Simulation summary

[r2SCAN+rVV10] (101) face of α-cristobalite (SiO2) bearing 4.9 NH2 per square nanometre, reaction N-H* + GaMe3 → N-GaMe2* + CH4 (first ligand exchange), 1.63 nm² supercell (remark: the surface is metastable, as it has a lower form; charges from the smooth valence density): q_Bader(reacting N) at the TS = -1.75 e, q_Bader(reacting H) at the TS = 0.37 e, q_Bader(reacting Ga) at the TS = 1.37 e, q_Bader(reacting C) at the TS = -0.39 e
[r2SCAN+rVV10] free-standing (101) slab of polar orthorhombic (Pca21) HfO2 with 8 cation layers, polar axis along c, each face with 1 extra O in peroxide form per 36 Å² surface cell (remark: not checked against measurements; includes the effect of the field from its faces' net charge; the bare film is only metastable; it may have no barrier to the lower form; only metastable): reaction energy per O added to the bare film as a peroxide from O2 (negative if favourable) = -0.426 eV